[HSE06 hybrid DFT] wurtzite AlN in P63mc, Li on Al's site next to Y on Al's site, charge -1, spin 1/2, about Cs symmetry, nucleus: N with 3 Al at 1.82 to 1.84 Å and 1 Li at 1.95 Å, 3.08 Å from the atom with the most spin, mean of 2 alike: isotropic ¹⁴N hyperfine coupling a = 5.53 MHz, axial ¹⁴N hyperfine coupling b (A∥ = a + 2b) = 3.27 MHz, net spin on the atom (in its Voronoi cell) = 0.061 electrons, net s spin on the atom (in its PAW sphere) = 0.003 electrons, net p spin on the atom (in its PAW sphere) = 0.044 electrons